Calculated properties

compound; space group; case; functional; remark; result
gaseous SbI2; -; -; PBE0-D3(BJ); -; "Sb-I bond distance, center to ligand 2.699 Å; intrinsic atomic orbital (IAO) charge of the central Sb atom 0.35 e; Bader partial charge on the Sb centre 0.68 e"
Ta; Im-3m; in shear on (110) along [001], other stresses relaxed; DFT-PBEsol; past the first instability in r2SCAN; "Cauchy shear stress τ under 17.5% shear deformation 10.6 GPa; Cauchy shear stress τ under 21% shear deformation 12.4 GPa; Cauchy shear stress τ under 24.5% shear deformation 14.1 GPa; Cauchy shear stress τ under 28% shear deformation 15.8 GPa; Cauchy shear stress τ under 31.5% shear deformation 17.0 GPa; Cauchy shear stress τ under 35% shear deformation 17.4 GPa"
isolated slab with 3 metal-atom layers built from bulk P21/c ZrO2 in the (-111) orientation; -; H2O adsorbed on both faces, 4 per 44 Å² on each; r2SCAN+rVV10; "not checked against measurements; some molecules are loosely bound and turn easily; sensitive to the arrangement of H; the k-mesh can miss a band edge"; "electron affinity from the bulk band edge for the surface with the higher vacuum level 2.41 eV; electron affinity (EA) based on the bulk conduction band edge, on the side where the vacuum level is lower 1.49 eV"
aqueous conversion of [Co(C2H3O2)(OH)(H2O)4] (octahedral, quartet, ligand bound by 1 carboxyl O) to [Co(C2H3O2)(OH)(H2O)3] (trigonal bipyramidal, quartet, ligand bound by 1 carboxyl O); -; "balanced by liquid water; ligand, in any protonation state: acetate"; LC-ωPBE-D3(BJ)/SMD//B3LYP-D4 with no outer waters; not checked against measurements; standard free energy change ΔG° at 25 °C -8.2 kJ mol⁻¹